Relaxed structures from a DFT study of the reaction Al(C2H5)3* → Al(C2H5)2* + C2H5* on Al/Co-terminated CoAl(110) precovered with 4.4 C2H5 per nm²

They can include metastable forms and reference structures, such as a clean host or a free molecule. Learned potentials proposed many of the starting structures, and made any amorphous part.

A slab (Al32C8Co32H20), relaxed in rev-vdW-DF2 with the first 32 atoms held:
92
Lattice="9.8332 0 0 -3.2777 9.2708 0 0 0 25" pbc="T T F"
Al 0 0 6
Co 2.458 0 6
Al 4.917 0 6
Co 7.375 0 6
Co -0.819 2.318 6
Al 1.639 2.318 6
Co 4.097 2.318 6
Al 6.555 2.318 6
Al -1.639 4.635 6
Co 0.819 4.635 6
Al 3.278 4.635 6
Co 5.736 4.635 6
Co -2.458 6.953 6
Al 0 6.953 6
Co 2.458 6.953 6
Al 4.917 6.953 6
Co 0.819 1.159 8.007
Al 3.278 1.159 8.007
Co 5.736 1.159 8.007
Al 8.194 1.159 8.007
Al 0 3.477 8.007
Co 2.458 3.477 8.007
Al 4.917 3.477 8.007
Co 7.375 3.477 8.007
Co -0.819 5.794 8.007
Al 1.639 5.794 8.007
Co 4.097 5.794 8.007
Al 6.555 5.794 8.007
Al -1.639 8.112 8.007
Co 0.819 8.112 8.007
Al 3.278 8.112 8.007
Co 5.736 8.112 8.007
Al 4.898 0.011 10.018
Co 7.365 0.008 9.973
Co -0.798 2.299 10.012
Co 4.075 2.336 9.998
Al 6.554 2.329 9.997
Al -1.625 4.639 10.04
Co 0.828 4.624 9.98
Al 3.291 4.622 10.049
Co 5.734 4.647 10.007
Co -2.457 6.959 10.008
Al 0 6.951 9.99
Co 2.463 6.951 10.001
Al 4.919 6.956 9.99
Co -0.825 9.262 10.014
Al 1.636 2.308 10.068
Al 6.537 9.261 10.065
Co 5.742 1.228 11.922
Co 7.372 3.427 11.95
Al 1.704 5.717 11.982
Co -0.709 5.931 12.014
Co 4.188 5.851 11.989
Co 5.599 7.959 12.025
Co 0.744 8.059 11.98
Al 3.196 8.211 11.997
Co 0.777 1.119 12.077
Al 3.307 1.144 12.057
Al 8.161 1.125 12.101
Co 2.446 3.447 12.093
Al -0.026 3.514 12.055
Al 4.919 3.509 12.131
Al 6.674 5.735 12.074
Al -1.729 8.163 12.095
H 4.062 6.119 13.635
C 0.439 6.593 13.642
C 4.461 7.238 13.645
H 0.762 7.719 13.694
C 1.207 0.296 13.994
H 1.404 6.114 13.961
H 3.527 7.772 13.984
C 1.862 3.624 14.073
H 0.389 0.999 14.247
H 1.593 2.599 14.33
H 0.928 4.181 14.275
H -2.506 8.6 14.292
H 3.114 1.334 14.536
H 6.22 6.637 14.82
H -1.392 6.931 14.827
C 2.436 0.537 14.887
C -0.445 6.382 14.894
C 5.301 7.23 14.938
H 3.877 3.607 14.961
H 3.087 5.187 15.035
H -0.703 5.32 15.002
H -0.227 8.906 14.983
C 2.903 4.104 15.092
H 5.578 8.254 15.226
H 0.077 6.705 15.813
H 4.73 6.795 15.777
H 2.119 0.821 15.906
H 2.554 3.891 16.121
